aqueous-phase scission of the gallium–phosphorus bond in Ga(OH)2(H2O)-PH2 (a molecular model for GaP) by H3PO4 (3 additional explicit water molecules, 1 M etchant, pathway in which the metal first binds the incoming group) was studied in ωB97M-V/SMD//B3LYP-D4 (remark: this method missed its lab check; the metal has fewer neighbors than in many solids, so may react far more easily than its film; the metal may hold too few waters; ωB97M-V's barriers on metals are below measured ones), where its gas-phase electronic contribution to ΔG‡ at 25 °C equals 102.2 kJ/mol, its continuum solvation contribution to ΔG‡ at 25 °C equals -28.6 kJ/mol, its zero-point component ΔE_ZPE of the Gibbs activation energy at 25 °C equals -8.5 kJ/mol and its −TΔ‡S (25 °C) equals 6.3 kJ/mol.

aqueous-phase scission of the aluminum–phosphorus bond in Al(OH)2(H2O)-PH2 (a molecular model for AlP) by H3PO4 (3 additional explicit water molecules, 1 M etchant, pathway in which the metal first binds the incoming group) was studied in ωB97M-V/SMD//B3LYP-D4 (remark: this method missed its lab check; the metal has fewer neighbors than in many solids, so may react far more easily than its film; the metal may hold too few waters; ωB97M-V's barriers on metals are below measured ones), where its gas-phase electronic contribution to ΔG‡ at 25 °C equals 120.4 kJ/mol, its continuum solvation contribution to ΔG‡ at 25 °C equals -69.3 kJ/mol, its zero-point component ΔE_ZPE of the Gibbs activation energy at 25 °C equals -17.8 kJ/mol, its thermal enthalpy term in the activation free energy at 25 °C equals 1.4 kJ/mol and its −TΔ‡S (25 °C) equals -2.5 kJ/mol.

HF2⁻ attack on a SiH2(OH)-SnH3 cluster representing SiGeSn with Si–Sn bond rupture in aqueous medium (with 3 extra explicit water molecules and 1 M etchant, via an associative route) was studied in ωB97M-V/SMD//B3LYP-D4 (remark: this method missed its lab check; rough, as its top isn't a saddle), where its gas-phase electronic contribution to ΔG‡ at 25 °C equals -77.6 kJ/mol, its continuum solvation contribution to ΔG‡ at 25 °C equals 60.5 kJ/mol, its zero-point component ΔE_ZPE of the Gibbs activation energy at 25 °C equals 9.9 kJ/mol, its thermal enthalpy term in the activation free energy at 25 °C equals 3.0 kJ/mol and its −TΔ‡S (25 °C) equals 46.0 kJ/mol.

Within ωB97M-V/SMD//B3LYP-D4, aqueous-phase scission of the hafnium–oxygen bond in HfF3-OHf(OH)3 (a molecular model for HfO2) by H2O2 (whose oxygen–oxygen bond stays intact) (3 additional explicit water molecules, 1 M etchant, pathway in which the metal first binds the incoming group) (remark: this method missed its lab check; the metal has fewer neighbors than in many solids, so may react far more easily than its film; the metal may hold too few waters; ωB97M-V's barriers on metals are below measured ones; forms with a further bridge, which can be much lower, were left out) is found to have a gas-phase electronic contribution to ΔG‡ at 25 °C of 78.9 kJ/mol, a continuum solvation contribution to ΔG‡ at 25 °C of -19.8 kJ/mol, a zero-point component ΔE_ZPE of the Gibbs activation energy at 25 °C of 1.0 kJ/mol, a thermal enthalpy term in the activation free energy at 25 °C of -4.8 kJ/mol and a −TΔ‡S (25 °C) of 10.1 kJ/mol.

Within ωB97M-V/SMD//B3LYP-D4, aqueous Si-O hydrolysis of low-k OSG (cluster model Si(CH3)(OH)2-OSiH3) (microsolvated by 4 additional waters, in pure water, associative channel) (remark: this method missed its lab check) is found to have a gas-phase electronic contribution to ΔG‡ at 25 °C of 19.4 kJ/mol, a continuum solvation contribution to ΔG‡ at 25 °C of 19.7 kJ/mol, a zero-point component ΔE_ZPE of the Gibbs activation energy at 25 °C of 6.0 kJ/mol, a thermal enthalpy term in the activation free energy at 25 °C of -5.7 kJ/mol and a −TΔ‡S (25 °C) of 62.0 kJ/mol.

Within ωB97M-V/SMD//B3LYP-D4, aqueous-phase scission of the indium–nitrogen bond in InF2(H2O)-NHIn(OH)2(H2O) (a molecular model for InN) by H3PO4 (3 additional explicit water molecules, 1 M etchant, pathway in which the metal first binds the incoming group) (remark: this method missed its lab check; the metal has fewer neighbors than in many solids, so may react far more easily than its film; the metal may hold too few waters; ωB97M-V's barriers on metals are below measured ones; forms with a further bridge, which can be much lower, were left out) is found to have a gas-phase electronic contribution to ΔG‡ at 25 °C of 33.9 kJ/mol, a continuum solvation contribution to ΔG‡ at 25 °C of 42.4 kJ/mol, a zero-point component ΔE_ZPE of the Gibbs activation energy at 25 °C of 3.2 kJ/mol, a thermal enthalpy term in the activation free energy at 25 °C of -5.9 kJ/mol and a −TΔ‡S (25 °C) of 12.3 kJ/mol.

Within ωB97M-V/SMD//B3LYP-D4, cleavage of the Si-C bond in SiF3-C2H5 by aqueous F⁻, a cluster model for as-deposited and plasma-treated low-k dielectrics (with 3 extra explicit water molecules and 1 M etchant, via an associative route) (remark: this method missed its lab check) is found to have a gas-phase electronic contribution to ΔG‡ at 25 °C of 136.2 kJ/mol, a continuum solvation contribution to ΔG‡ at 25 °C of -10.4 kJ/mol, a zero-point component ΔE_ZPE of the Gibbs activation energy at 25 °C of -7.3 kJ/mol, a thermal enthalpy term in the activation free energy at 25 °C of -5.4 kJ/mol and a −TΔ‡S (25 °C) of 13.6 kJ/mol.

acetic acid-induced Ga–N scission in Ga(OH)2(H2O)-NHGa(OH)2(H2O) (a cluster mimicking GaN) in aqueous medium (3 additional explicit water molecules, 1 M etchant, pathway in which the metal first binds the incoming group) was studied in ωB97M-V/SMD//B3LYP-D4 (remark: this method missed its lab check; the metal has fewer neighbors than in many solids, so may react far more easily than its film; the metal may hold too few waters; ωB97M-V's barriers on metals are below measured ones; forms with a further bridge, which can be much lower, were left out), where its gas-phase electronic contribution to ΔG‡ at 25 °C equals 52.0 kJ/mol, its continuum solvation contribution to ΔG‡ at 25 °C equals -1.3 kJ/mol, its zero-point component ΔE_ZPE of the Gibbs activation energy at 25 °C equals -2.8 kJ/mol, its thermal enthalpy term in the activation free energy at 25 °C equals -3.6 kJ/mol and its −TΔ‡S (25 °C) equals 10.1 kJ/mol.

Within ωB97M-V/SMD//B3LYP-D4, the aqueous cleavage of the Si-N bond of SiF3-NHSi(CH3)3 (a cluster model of SiCN) by OH⁻ (3 further explicit waters, etchant at 1 mol/L, associative path) (remark: this method missed its lab check; another path, with a much lower barrier, may be taken instead; ωB97M-V's Si-N barriers are far below those from measured etch rates) is found to have a gas-phase electronic contribution to ΔG‡ at 25 °C of 103.4 kJ/mol, a continuum solvation contribution to ΔG‡ at 25 °C of -42.7 kJ/mol, a zero-point component ΔE_ZPE of the Gibbs activation energy at 25 °C of -11.2 kJ/mol, a thermal enthalpy term in the activation free energy at 25 °C of -2.8 kJ/mol and a −TΔ‡S (25 °C) of 5.6 kJ/mol.

the aqueous cleavage of the Si-O bond of SiF3-OSi(OH)3 (a cluster model of SiO2) by H3PO4 with H3O⁺ (3 further explicit waters, etchant at 1 mol/L, its parts already together, associative path) was studied in ωB97M-V/SMD//B3LYP-D4 (remark: this method missed its lab check), where its gas-phase electronic contribution to ΔG‡ at 25 °C equals 11.6 kJ/mol, its continuum solvation contribution to ΔG‡ at 25 °C equals -38.5 kJ/mol, its zero-point component ΔE_ZPE of the Gibbs activation energy at 25 °C equals 18.7 kJ/mol and its thermal enthalpy term in the activation free energy at 25 °C equals -6.0 kJ/mol.

Within ωB97M-V/SMD//B3LYP-D4, the Zr-O bond-breaking step in the wet etch of Zr(OSiH3)2(OH)-OSiH3 (cluster model of Zr silicate) by aqueous HF with H3O⁺ (3 more waters included explicitly, 1 mol dm⁻³ etchant with its components already associated, metal first takes up the new ligand) (remark: this method missed its lab check; the metal has fewer neighbors than in many solids, so may react far more easily than its film; the metal may hold too few waters; ωB97M-V's barriers on metals are below measured ones; forms with a further bridge, which can be much lower, were left out) is found to have a gas-phase electronic contribution to ΔG‡ at 25 °C of -4.7 kJ/mol, a continuum solvation contribution to ΔG‡ at 25 °C of 30.1 kJ/mol, a zero-point component ΔE_ZPE of the Gibbs activation energy at 25 °C of -0.1 kJ/mol, a thermal enthalpy term in the activation free energy at 25 °C of -0.2 kJ/mol and a −TΔ‡S (25 °C) of 3.7 kJ/mol.

aqueous etching of the B–O linkage of the cluster BF2-OSi(OH)3, modelling borosilicate glass, by OH⁻ and N(CH3)4⁺ (associative mechanism, 3 additional explicit waters, preformed etchant complex at 1 mol/L) was studied in ωB97M-V/SMD//B3LYP-D4 (remark: this method missed its lab check), where its gas-phase electronic contribution to ΔG‡ at 25 °C equals 219.8 kJ/mol, its continuum solvation contribution to ΔG‡ at 25 °C equals -105.1 kJ/mol, its zero-point component ΔE_ZPE of the Gibbs activation energy at 25 °C equals -17.8 kJ/mol, its thermal enthalpy term in the activation free energy at 25 °C equals -4.9 kJ/mol and its −TΔ‡S (25 °C) equals 9.9 kJ/mol.

neutral aqueous hydrolysis of SiF3–OSiH3 (a cluster mimicking SiO2) at the Si–O bond (no further explicit waters, etchant at 1 mol/L, associative path) was studied in ωB97M-V/SMD//B3LYP-D4 (remark: this method missed its lab check), where its gas-phase electronic contribution to ΔG‡ at 25 °C equals 100.6 kJ/mol, its continuum solvation contribution to ΔG‡ at 25 °C equals -12.2 kJ/mol, its zero-point component ΔE_ZPE of the Gibbs activation energy at 25 °C equals -1.3 kJ/mol, its thermal enthalpy term in the activation free energy at 25 °C equals -3.5 kJ/mol and its −TΔ‡S (25 °C) equals 28.4 kJ/mol.

Within ωB97M-V/SMD//B3LYP-D4, the wet chemical oxidation of the Si-Si bond of SiH(SiH3)2-SiH3 (Si cluster model) with aqueous H2O2 (no additional explicit waters, 1 M etchant, concerted oxidation) (remark: this method missed its lab check) is found to have a gas-phase electronic contribution to ΔG‡ at 25 °C of 159.1 kJ/mol, a continuum solvation contribution to ΔG‡ at 25 °C of -47.1 kJ/mol, a zero-point component ΔE_ZPE of the Gibbs activation energy at 25 °C of 6.1 kJ/mol, a thermal enthalpy term in the activation free energy at 25 °C of -0.8 kJ/mol and a −TΔ‡S (25 °C) of 42.2 kJ/mol.

Within ωB97M-V/SMD//B3LYP-D4, aqueous-phase scission of the silicon–germanium bond in Si(GeH3)(OH)2-GeH3 (a molecular model for SiGe) by the F⁻ ion (no further explicit waters, etchant at 1 mol/L, associative path) (remark: this method missed its lab check; with so few waters the barrier may be far off; ωB97M-V's barriers for Ge and SiGe are far above those from measured etch rates) is found to have a gas-phase electronic contribution to ΔG‡ at 25 °C of -42.2 kJ/mol, a continuum solvation contribution to ΔG‡ at 25 °C of 48.3 kJ/mol, a zero-point component ΔE_ZPE of the Gibbs activation energy at 25 °C of 6.9 kJ/mol, a thermal enthalpy term in the activation free energy at 25 °C of -2.9 kJ/mol and a −TΔ‡S (25 °C) of 7.4 kJ/mol.

Within ωB97M-V/SMD//B3LYP-D4, the aqueous-phase oxidation of GaCl2(H2O)-AsH2 (a model cluster for GaAs) with Br2 at the Ga-As bond (stepwise oxidation mechanism, 3 additional explicit waters, etchant concentration 1 mol/L) (remark: this method missed its lab check; the metal has fewer neighbors than in many solids, so may react far more easily than its film; the metal may hold too few waters; ωB97M-V's barriers on metals are below measured ones) is found to have a gas-phase electronic contribution to ΔG‡ at 25 °C of -116.8 kJ/mol, a continuum solvation contribution to ΔG‡ at 25 °C of 70.3 kJ/mol, a zero-point component ΔE_ZPE of the Gibbs activation energy at 25 °C of 2.6 kJ/mol, a thermal enthalpy term in the activation free energy at 25 °C of 1.4 kJ/mol and a −TΔ‡S (25 °C) of 52.0 kJ/mol.